Computed values

FeCo2PtN (P4/mmm), +2% biaxial strain in the (001) plane; PBEsol; atomic volume 11.0 Å³ per atom